Simulation summary

We ran r²SCAN on Ac2CuNiO6 (Fm-3m) and found that its maximum on-site magnetic moment is 0.70 Bohr magnetons, its μ0M is 0.10 T and its magnitude of the spin polarization at the Fermi level is 59 %.
We ran r²SCAN on tetragonal La₃Re₂N₇ (I4/mmm, no. 139) and found that its maximum on-site magnetic moment is 0.66 Bohr magnetons, its μ0M is 0.12 T, its magnitude of the spin polarization at the Fermi level is 10 % and its min(E_non-FM) − EFM is 5 meV per magnetic atom.
When tetragonal GdAg₂Hg₄ (I4/mmm, no. 139) is calculated with r²SCAN, the maximum on-site magnetic moment is 7.14 Bohr magnetons, the μ0M is 0.00 T, the magnitude of the spin polarization at the Fermi level is 0.0 % and the min(E_non-FM) − EFM is -7 meV per magnetic atom.
When monoclinic Rb₇Fe₂F₁₁ (C2/m, no. 12) is calculated with r2SCAN+U, the maximum on-site magnetic moment is 3.45 Bohr magnetons, the μ0M is 0.00 T and the min(E_non-FM) − EFM is -41 meV per magnetic atom.
When orthorhombic Rb₂Pt₂CrS₄ (Fmmm, no. 69) is calculated with r2SCAN+rVV10, the maximum on-site magnetic moment is 3.22 Bohr magnetons, the μ0M is 0.00 T and the min(E_non-FM) − EFM is -56 meV per magnetic atom.
When tetragonal NaLi₂FeAs₂ (I-42d, no. 122) is calculated with r²SCAN, the maximum on-site magnetic moment is 3.36 Bohr magnetons, the μ0M is 0.00 T and the min(E_non-FM) − EFM is -485 meV per magnetic atom.
When hexagonal MnCoB (P-62m, no. 189) is calculated with r²SCAN, the maximum on-site magnetic moment is 2.99 Bohr magnetons, the μ0M is 1.69 T, the magnitude of the spin polarization at the Fermi level is 38 % and the min(E_non-FM) − EFM is 127 meV per magnetic atom.
When triclinic FeOCl·H₂O (P-1, no. 2) is calculated with r2SCAN+rVV10, the maximum on-site magnetic moment is 3.80 Bohr magnetons, the μ0M is 0.00 T and the min(E_non-FM) − EFM is -64 meV per magnetic atom.
When orthorhombic CsMn₃CuAs₃ (Pmm2, no. 25) is calculated with r²SCAN (remark: the magnetic order is undecided), the maximum on-site magnetic moment is 3.91 Bohr magnetons, the μ0M is 0.26 T, the magnitude of the spin polarization at the Fermi level is 77 % and the min(E_non-FM) − EFM is -260.6 meV per magnetic atom.
When LaLuIrO6 (P312) is calculated with r²SCAN, the maximum on-site magnetic moment is 1.14 Bohr magnetons and the μ0M is 0.00 T.
We ran r2SCAN+rVV10 on tetragonal Ba₂La₂Cu₂Tc₂O₁₁ (P4/mmm, no. 123) and found that its maximum on-site magnetic moment is 1.43 Bohr magnetons, its μ0M is 0.00 T, its magnitude of the spin polarization at the Fermi level is 0.0 % and its min(E_non-FM) − EFM is -242 meV per magnetic atom.
We ran r²SCAN on K2TcOF4 (P4/mmm) and found that its maximum on-site magnetic moment is 1.43 Bohr magnetons and its μ0M is 0.00 T.
When orthorhombic KCuCoSe₂ (Cccm, no. 66) is calculated with r2SCAN+rVV10, the maximum on-site magnetic moment is 2.17 Bohr magnetons, the μ0M is 0.00 T and the min(E_non-FM) − EFM is -97 meV per magnetic atom.
When tetragonal Fe₂IrSi (P4/nmm, no. 129) is calculated with r²SCAN, the maximum on-site magnetic moment is 2.94 Bohr magnetons, the μ0M is 1.24 T, the magnitude of the spin polarization at the Fermi level is 20 % and the min(E_non-FM) − EFM is 57.1 meV per magnetic atom.
When tetragonal KFe₂F₅ (I4/mmm, no. 139) is calculated with r2SCAN+U, the maximum on-site magnetic moment is 3.40 Bohr magnetons, the μ0M is 0.00 T and the min(E_non-FM) − EFM is -31.6 meV per magnetic atom.
We ran r2SCAN+U on orthorhombic CoMnFeO₃F (Pnma, no. 62) and found that its maximum on-site magnetic moment is 4.16 Bohr magnetons, its μ0M is 0.29 T and its min(E_non-FM) − EFM is -91.9 meV per magnetic atom.
We ran r²SCAN on rhombohedral Mn₄TaS₈ (R3m, no. 160) (remark: the magnetic order is undecided) and found that its maximum on-site magnetic moment is 4.06 Bohr magnetons, its μ0M is 0.39 T, its magnitude of the spin polarization at the Fermi level is 9 % and its min(E_non-FM) − EFM is -11 meV per magnetic atom.
We ran r²SCAN on hexagonal WCoB (P-62m, no. 189) and found that its maximum on-site magnetic moment is 0.86 Bohr magnetons, its μ0M is 0.00 T, its magnitude of the spin polarization at the Fermi level is 0.0 % and its min(E_non-FM) − EFM is -9 meV per magnetic atom.
When tetragonal PbVWO₆ (P4mm, no. 99) is calculated with r²SCAN, the maximum on-site magnetic moment is 0.59 Bohr magnetons, the μ0M is 0.00 T, the magnitude of the spin polarization at the Fermi level is 0.0 % and the min(E_non-FM) − EFM is -6 meV per magnetic atom.
When tetragonal NaSr₂GdTe₄ (I4/mmm, no. 139) is calculated with r2SCAN+rVV10, the maximum on-site magnetic moment is 7.03 Bohr magnetons, the μ0M is 0.00 T and the min(E_non-FM) − EFM is -5 meV per magnetic atom.
We ran r²SCAN on monoclinic CaFe₂O₂Se₂ (P2₁/c, no. 14) and found that its maximum on-site magnetic moment is 3.29 Bohr magnetons, its μ0M is 0.00 T and its min(E_non-FM) − EFM is -449 meV per magnetic atom.
When cubic CsCrCl₃ (Pm-3m, no. 221) is calculated with r2SCAN+rVV10, the maximum on-site magnetic moment is 3.55 Bohr magnetons, the μ0M is 0.37 T, the magnitude of the spin polarization at the Fermi level is 100 % and the min(E_non-FM) − EFM is 34.9 meV per magnetic atom. In experiments on CsCrCl3 (phase not stated), the ordered moment is 3.2 μB (for Cr, neutron diffraction).
When RaCrF6 (R-3m) is calculated with r2SCAN+rVV10 (remark: the magnetic order is undecided), the maximum on-site magnetic moment is 1.60 Bohr magnetons, the μ0M is 0.20 T and the min(E_non-FM) − EFM is 1 meV per magnetic atom.
We ran r²SCAN on orthorhombic Sr₂MnAlO₅ (Pmc2₁, no. 26) and found that its maximum on-site magnetic moment is 3.15 Bohr magnetons, its μ0M is 0.00 T and its min(E_non-FM) − EFM is -57 meV per magnetic atom.